Computed values

Within r2SCAN, HfIr intermetallic (space group Cmcm, no. 63) is found to have a permittivity at 633 nm (ε1) of 5.4 and a permittivity at 633 nm (ε2) of 23.

Mg2RhO2(BO3) (space group Pbam) was studied in r2SCAN, where its volume equals 10 Å³/atom.

the tungsten sulfide WS$_2$ (space group P-6m2, no. 187) was studied in r²SCAN+rVV10, where its mean Bader basin volume (W) equals 12.7 Å³ and its mean Bader basin volume (S) equals 21.7 Å³.

Within r2SCAN, Hf2Ni3AgAl2 (space group P3m1) is found to have a mean Bader basin volume (Hf) of 13.9 Å³, a mean Bader basin volume (Ni) of 18.4 Å³, a mean Bader basin volume (Ag) of 21.6 Å³ and a mean Bader basin volume (Al) of 8.4 Å³.

the barium platinum tin silicide Ba$_2$Pt$_6$SnSi (space group C2/m, no. 12) was studied in r2SCAN, where its calculated band gap with spin-orbit coupling equals 0.00 eV.

Within r2SCAN, La$_2$ZnAl intermetallic (space group Fm-3m, no. 225) is found to have a nearest neighbours (La–Al) of 3.29 Å and a nearest neighbours (La–Zn) of 3.29 Å.

Within r2SCAN, the silver titanium fluoride Ag$_6$TiF$_{12}$ (space group R-3, no. 148) is found to have a bulk modulus of 61 GPa.

the lanthanum cobalt palladium iodide La$_4$CoPdI$_2$ (space group P2/m, no. 10) was studied in r²SCAN+rVV10, where its volume equals 31 Å³/atom.

Within r2SCAN, Sc4IrTe (space group Pnma) is found to have a volume of 22 Å³/atom.

CFe$_2$GeSiZr$_2$ (space group Cm, no. 8) was studied in r2SCAN, where its largest spin moment within a sphere equals 2.20 μB.

the calcium plutonium oxide CaPu$_4$O$_{12}$ (space group C2/m, no. 12) was studied in r²SCAN+U, where its volume equals 16 Å³/atom.

Within r2SCAN, Ta$_2$Nb$_3$Au intermetallic (space group P4/mmm, no. 123) is found to have a plasma frequency of 5.02 eV, a rms Fermi velocity of 4.29 ×10⁵ m/s, a resistivity times mean free path of 9.14 ×10⁻¹⁶ Ω m², a lowest plasma frequency of 3.83 eV, a highest plasma frequency of 5.51 eV and a resistivity times mean free path along best axis of 7.63 ×10⁻¹⁶ Ω m².